Calculated properties

We ran LAK on r2SCAN geometries on an O atom (bonded to 1 In and 2 Zn; to 1 In, 1 Ga and 2 Zn without the defect; 2.93 Å from the defect) at interstitial H (charge -1; as H on metal; nearest metals Ga at 1.5 Å, Zn at 2.7 Å, Ga at 2.8 Å, Ga at 3.0 Å and In at 3.0 Å) in underdense amorphous InGaZnO4 of density 5.24 g/cm³ (remark: such values missed their lab check; a learned potential made the glass; usually not the lowest form at this charge) and found that its oxygen-17 quadrupolar coupling C_Q is 2.48 MHz.